Computed values

Crystal & Symmetry & Case & experiment & Method & Remark & Result \\
\hline
beta-SiC & - & [001] axis strained uniaxially by +1% & unstrained SiC (3C, F-43m): hole mass 0.45 m_e & PBE & - & hole eff. mass (directional harmonic avg.) 0.489 m_0; E$_{strain}$ 1.041 meV per atom; uniaxial normal stress (compression negative) 3.252 GPa \\
Sr4TeSe3 & Pm-3m & - & - & PBEsol & - & hole eff. mass (directional harmonic avg.) 0.365 m_0; G$_{VRH}$ 26.78 GPa; aggregate Young's modulus Y (VRH) 66.31 GPa; maximum zone-centre vibrational frequency of the computational cell 168.7 cm^-1; ΔE$_{mix}$ vs. Fm$\bar{3}$m SrSe and Fm$\bar{3}$m SrTe 32.02 meV per atom; Poisson's ratio from the Hill-averaged bulk and shear moduli 0.238 \\
rock-salt CaSe & - & - & - & rSCAN & - & hole eff. mass (directional harmonic avg.) 0.420 m_0 \\
tetragonal PtS & - & [001] axis strained uniaxially by -2.25% & - & PBEsol & doubtful & hole eff. mass (directional harmonic avg.) 0.343 m_0 \\